Simulation summary

Cu5TiZn6 in Immm, #71 by r²SCAN → formation energy -0.10 eV per atom
F4NiTl2 in I4/mmm, #139 by r²SCAN+U → formation energy -2.11 eV per atom